DFT results

WCoPt (Imm2) was studied in HSE, where its average DOS within approximately ±0.2 eV of the Fermi level equals 0.463 states/eV per atom and its average vF equals 6.475 10⁵ m/s.